Q: What does transition-state theory on rev-vdW-DF2//r²SCAN+rVV10 give for the reaction [C4H9S]* + HfCp2Me2 → Me* + [C4H9S]Hf(C5H5)2Me (HfCp2Me2 = bis(cyclopentadienyl)dimethylhafnium) at a full inhibitor layer of butanethiol (bound by BuSH → C4H9S* + ½ H2; 6.1 per nm²), less one molecule per cell, on Cu(111) (clean surface) (lateral cell area 1.48 nm², under 10 Pa of gas) (remark: not checked against measurements; a structure isn't fully relaxed; from a constrained structure, not a true saddle; with estimated vibrations)?
A: The Arrhenius activation energy of the surface reaction starting from the adsorbed state at 250 °C is 4.00 eV, the log k (base 10, k in s⁻¹) for the surface reaction from the adsorbed state at 250 °C is -26.5 and the log10 of the reaction probability per surface collision at 250 °C is -40.5.

Task: estimate the optB88-vdW//r²SCAN+rVV10 result for the reaction MoO2Cl2 → MoO2Cl2* (between the inhibitors) at a full inhibitor layer of pyridine (bound by pyridine → C5H4N* + ½ H2; 4.6 per nm²) on Mo(110) (clean surface) (surface cell area 1.54 nm²) (remark: not checked against measurements; the inhibitors move aside, over an unknown barrier; the top may be a constrained point on the way into the layer; the top may be too high).
Answer: transition-state energy relative to the separated reactants -0.32 eV

Q: What does rev-vdW-DF2//r²SCAN+rVV10 give for the reaction SiH3(NSi2H6) → SiH2(NSi2H6)* + H* at a full inhibitor layer of aniline (bound by aniline → C6H6N* + ½ H2; 2.7 per nm²), less one molecule per cell, on bare W(110) (1.48 nm² cell) (remark: not checked against measurements; from a constrained structure, not a true saddle)?
A: The transition-state energy relative to the separated reactants is -3.59 eV and the change in transition-state energy on inhibition, inhibited minus uninhibited, most favourable site on each surface is 2.40 eV.

Task: estimate the transition-state theory on r²SCAN+rVV10 result for HfCl4 adsorbed on a full inhibitor layer of (dimethylamino)trimethylsilane (bound by SiMe3(NMe2) → SiC5H14N* + ½ H2; 2.2 per nm²), less one molecule per cell, on Ru(10-10) (clean surface) (surface cell area 0.92 nm²) (remark: not checked against measurements; r2SCAN+rVV10's magnetism here may be an artefact; with estimated vibrations).
Answer: activation energy of non-dissociative desorption at 250 °C (Arrhenius) 3.55 eV, log10 of the prefactor of molecular desorption in s⁻¹ at 250 °C 17.9, log10 of the molecular desorption rate constant in s⁻¹ at 150 °C -24.4, log10 of the molecular desorption rate constant in s⁻¹ at 250 °C -16.3 and log10 of the molecular desorption rate constant in s⁻¹ at 350 °C -10.8

Task: estimate the rev-vdW-DF2//r²SCAN+rVV10 result for the reaction Ru(EtCp)(NC4H4) → Ru(EtCp)* + NC4H4* (Ru(EtCp)(NC4H4) = (ethylcyclopentadienyl)(pyrrolyl)ruthenium) on clean (100) surface of TiN (surface cell area 1.16 nm²) (remark: not checked against measurements).
Answer: energy of the adsorbed products relative to the separated reactants, with surface annealing -2.20 eV

Q: What does HSE06-D3(BJ)//r²SCAN+rVV10 give for the reaction [C7H5O2]* + HfCl4 → Cl* + [C7H5O2]HfCl3 at a full inhibitor layer of benzoic acid (bound by PhCOOH + OH* → C7H5O2* + H2O; 3.4 per nm²) on amorphous SiO$_{2}$ surface bearing 4.1 OH groups per nm² (surface cell area 1.45 nm²) (remark: not checked against measurements; one patch of a glass that a learned potential made; the slab has a lower form)?
A: The energy change of reaction from isolated reactants to adsorbed products is -0.51 eV and the ΔE$_{rxn}$ (separated reactants → separated products) is 0.37 eV.

Q: What does ωB97M-V//r²SCAN+rVV10 give for the reaction [C6H6N]* + LaCp3 → C5H5* + [C6H6N]La(C5H5)2 (LaCp3 = tris(cyclopentadienyl)lanthanum) at a full inhibitor layer of aniline (bound by aniline + OH* → C6H6N* + H2O; 4.2 per nm²) on amorphous HfO$_{2}$ surface bearing 6.7 OH groups per nm² (surface cell area 1.19 nm²) (remark: not checked against measurements; one patch of a glass that a learned potential made)?
A: The energy change of reaction from isolated reactants to adsorbed products is 0.36 eV and the ΔE$_{rxn}$ (separated reactants → separated products) is 2.03 eV.

Q: What does transition-state theory on HSE06-D3(BJ)//r²SCAN+rVV10 give for the reaction Mo(CO)2(NO)* + H2 → MoH(CO)2(NO)* + H* (with that H on an atom that held the fragment) on amorphous TiO2 with 4.1 OH per nm², carrying the product of O-H* + Mo(MeCp)(CO)2(NO) → O-Mo(CO)2(NO)* + MeCpH (lateral cell area 1.46 nm², under 10 Pa of gas) (remark: not checked against measurements; one patch of a glass that a learned potential made; the product can fall back, so it assumes a further step that takes 1 s; with estimated vibrations)?
A: The log10 of the net rate per site in s⁻¹ at 150 °C, for this reaction in the absence of competing ones is -7.6, the log10 of the net rate per site in s⁻¹ at 250 °C, for this reaction in the absence of competing ones is -8.1, the log10 of the net rate per site in s⁻¹ at 350 °C, for this reaction in the absence of competing ones is -8.5 and the log10 of the net rate per site in s⁻¹ at 450 °C, for this reaction in the absence of competing ones is -8.8.

Task: estimate the ωB97M-V//r²SCAN+rVV10 result for the reaction O-H* + Ru(dmbd)(CO)3 → O-Ru(CO)3(dmbd·H)* (Ru(dmbd)(CO)3 = tricarbonyl(2,3-dimethylbutadiene)ruthenium) on 4H-SiC(0001) with each outermost Si atom capped by a single OH (surface cell area 0.98 nm²) (remark: r2SCAN+rVV10 missed its lab check on barriers; on the hexagonally stacked one of this polytype's two terraces).
Answer: E$_{TS}$ − E$_{IS}$, with the adsorbed state as initial state (IS) 2.12 eV and transition-state energy relative to the separated reactants 1.46 eV

Task: estimate the transition-state theory on r²SCAN+rVV10 result for the reaction Ru(EtCp)2 → C14H17Ru* + H* (by C-H scission; Ru(EtCp)2 = bis(ethylcyclopentadienyl)ruthenium) at a full inhibitor layer of 3-hexyne (bound by hexyne + H* → C6H11*; 2.7 per nm²) on OH-terminated a-MoO$_{3}$ (4.1 OH/nm²) as a model for molybdenum native oxide (lateral cell area 1.46 nm², under 10 Pa of gas) (remark: not checked against measurements; a higher saddle may lie on the way; no saddle was found; one patch of a glass that a learned potential made; the products lie above the transition state; with estimated vibrations).
Answer: lg(r$_{f}$ / s⁻¹) per site, reverse reaction excluded, T = 250 °C 0.7

Task: estimate the RPBE//r²SCAN+rVV10 result for the reaction C4H9S* + H2O → BuSH + OH* at a full inhibitor layer of butanethiol (bound by BuSH + OH* → C4H9S* + H2O; 3.8 per nm²) on disordered RuO2 layer on Ru(0001), with 3.8 OH per nm² (a model of ruthenium's native oxide) (1.57 nm² cell) (remark: r2SCAN+rVV10 missed its lab check on layers' densities and losses; a higher saddle may lie on the way; a structure isn't fully relaxed; its electronic state is in doubt; one patch of a glass that a learned potential made).
Answer: E$_{TS}$ − E$_{IS}$, with the adsorbed state as initial state (IS) 1.88 eV and transition-state energy relative to the separated reactants 1.98 eV

Task: estimate the r²SCAN+rVV10 result for the reaction N-H* + Ru(C6H6)(chd) → N-Ru(C6H6)(chd·H)* (Ru(C6H6)(chd) = (benzene)(1,3-cyclohexadiene)ruthenium) on β-Si$_{3}$N$_{4}$(0001) with surface group densities of 6.0 nm⁻² (OH) and 6.0 nm⁻² (NH) (surface cell area 1.50 nm²) (remark: other bonds change too; the path runs on past a lower product; the slab has a lower form).
Answer: interatomic distance across the newly formed H–C bond in the relaxed product 1.09 Å and interatomic distance across the newly formed Ru–N bond in the relaxed product 2.45 Å

Task: estimate the transition-state theory on rev-vdW-DF2//r²SCAN+rVV10 result for diethylzinc adsorbed on a full inhibitor layer of (dimethylamino)trimethylsilane (bound by SiMe3(NMe2) + H* → SiC3H9* + C2H7N; 2.7 per nm²) on amorphous Al$_{2}$O$_{3}$ surface bearing 7.2 OH groups per nm² (surface cell area 1.11 nm²) (remark: not checked against measurements; one patch of a glass that a learned potential made; the slab has a lower form; with estimated vibrations).
Answer: activation energy of non-dissociative desorption at 250 °C (Arrhenius) 0.51 eV, log10 of the molecular desorption rate constant in s⁻¹ at 150 °C 10.9, log10 of the molecular desorption rate constant in s⁻¹ at 250 °C 12.1 and log10 of the molecular desorption rate constant in s⁻¹ at 350 °C 12.9

Task: estimate the transition-state theory on rev-vdW-DF2//r²SCAN+rVV10 (no better than guessing on published processes) result for the initial uptake of MoCl5 with no inhibitor on bare Mo(110) versus amorphous Si2N2O with 1.7 NH2, 3.4 OH and 3.4 NH per nm² (precursor pressure of 10 Pa) (remark: this method missed its lab check on sticking probabilities; first steps on ideal surfaces, not a film's selectivity; one patch of a glass that a learned potential made; the slab has a lower form; this approach missed its lab check on selectivity; uptake on Mo(110) may be too high).
Answer: log10 of the uptake rate ratio of Mo(110) to Si$_{2}$N$_{2}$O at 250 °C 0.0, log10 of the uptake rate ratio of Mo(110) to Si$_{2}$N$_{2}$O at 400 °C 0.1 and log10 of the uptake rate ratio of Mo(110) to Si$_{2}$N$_{2}$O at 550 °C 0.4

Q: What does transition-state theory on r²SCAN+rVV10 (no better than guessing on published processes) give for the initial uptake of (2,4-dimethylpentadienyl)(ethylcyclopentadienyl)ruthenium with no inhibitor on bare (001)-oriented C54 TiSi$_{2}$ compared to amorphous SiO$_{2}$ having 4.1 OH sites per square nanometer (precursor pressure of 10 Pa) (remark: this method missed its lab check on sticking probabilities; first steps on ideal surfaces, not a film's selectivity; one patch of a glass that a learned potential made; the slab has a lower form; this approach missed its lab check on selectivity; uptake on SiO2 is rough; uptake on TiSi2(001) may be too high)?
A: The log₁₀ of the uptake selectivity ratio, TiSi$_{2}$(001) over SiO$_{2}$, at 250 °C is 7.1 and the log₁₀ of the uptake selectivity ratio, TiSi$_{2}$(001) over SiO$_{2}$, at 350 °C is 5.8.

Task: estimate the rev-vdW-DF2//r²SCAN+rVV10 result for the reaction MoCl5 → MoCl4* + Cl* at a full inhibitor layer of trimethoxy(propyl)silane (bound by Si(nPr)(OMe)3 + H* → SiC5H13O2* + CH4O; 2.0 per nm²), less one molecule per cell, on native oxide of tungsten, modeled as amorphous WO$_{3}$ with 4.1 OH per nm² (surface cell area 1.46 nm²) (remark: not checked against measurements; in the adsorbed product the ligand only bridges to the surface; one patch of a glass that a learned potential made).
Answer: energy change of reaction from isolated reactants to adsorbed products -0.61 eV

Task: estimate the transition-state theory on rev-vdW-DF2//r²SCAN+rVV10 result for RuO4 adsorbed on OH/H-terminated Si$_{0.5}$Ge$_{0.5}$(100) (Si-OH and Ge-H on every dimer, alternating from side to side along the row) (surface cell area 1.22 nm²) (remark: not checked against measurements; a lower, reacted state exists; an electron probably moves on adsorption; one random arrangement of the alloy).
Answer: activation energy of non-dissociative desorption at 250 °C (Arrhenius) 0.66 eV, log10 of the molecular desorption rate constant in s⁻¹ at 150 °C 8.0, log10 of the molecular desorption rate constant in s⁻¹ at 250 °C 9.5, log10 of the molecular desorption rate constant in s⁻¹ at 350 °C 10.6 and log10 of the molecular desorption rate constant in s⁻¹ at 450 °C 11.3

Q: What does r²SCAN+rVV10 give for MoCl5 adsorbed on hydroxyl-covered hexagonal La$_{2}$O$_{3}$(0001) (OH coverage 10.0 nm⁻²) (surface cell area 1.20 nm²) (remark: not checked against measurements; includes a rearrangement of the surface; the slab has a lower form; the surface has many forms, and lower ones may exist)?
A: The adsorption energy for molecular (undissociated) adsorption, negative if favorable is -4.52 eV.

Task: estimate the optB88-vdW//r²SCAN+rVV10 result for the reaction Ru(PhEt)(Et-chd) → RuC8H12* + C8H10* (and then C8H10 leaves to the gas; Ru(PhEt)(Et-chd) = (1-ethyl-1,4-cyclohexadiene)(ethylbenzene)ruthenium) on amorphous Ta$_{2}$O$_{5}$ surface bearing 4.7 OH groups per nm² (surface cell area 1.27 nm²) (remark: not checked against measurements; one patch of a glass that a learned potential made; the slab has a lower form).
Answer: energy of the adsorbed products relative to the separated reactants, with surface annealing -0.69 eV, annealed-surface reaction energy, separated reactants to separated products 0.16 eV and energy required to desorb the gaseous product 0.85 eV

Q: What does transition-state theory on r²SCAN+rVV10 give for the reaction HfCl4 → HfCl3* + Cl* at a full inhibitor layer of ethanol (bound by EtOH → C2H5O* + ½ H2; 5.4 per nm²), less one molecule per cell, on bare Co(0001) (1.47 nm² cell, gas at 10 Pa) (remark: not checked against measurements; from a constrained structure, not a true saddle; the inhibitors move aside, over an unknown barrier; the reference layer relaxed to a lower form; the top may be a constrained point on the way into the layer; with estimated vibrations)?
A: The log10 of the net rate per site in s⁻¹ at 150 °C, for this reaction in the absence of competing ones is -1.4, the log10 of the net rate per site in s⁻¹ at 250 °C, for this reaction in the absence of competing ones is -1.2 and the log10 of the net rate per site in s⁻¹ at 350 °C, for this reaction in the absence of competing ones is -1.2.

Task: estimate the RPBE//r²SCAN+rVV10 result for the reaction C5H14NSi* → CH2* + C4H12NSi* at a full inhibitor layer of (dimethylamino)trimethylsilane (bound by SiMe3(NMe2) → SiC5H14N* + ½ H2; 2.0 per nm²) on bare Rh(111) (0.99 nm² cell) (remark: r2SCAN+rVV10 missed its lab check on layers' densities and losses; its electronic state is in doubt; r2SCAN+rVV10's magnetism here may be an artefact).
Answer: activation barrier 0.31 eV